Simulation summary

Formula  Space group  Method  Result
TlSrInCl6  P-31c  r2SCAN+rVV10  m_e* in the ab plane 2.0 mₑ; electron mass parallel to the c-axis 1.7 mₑ
C12H12ClNO3  P-1  r2SCAN+rVV10  electron effective mass at 7° from the normal to the ab plane 1.6 mₑ; conduction-band effective mass at 6° to the b direction 5.3 mₑ; CB effective mass m_e* at 3° from the a* direction 22 mₑ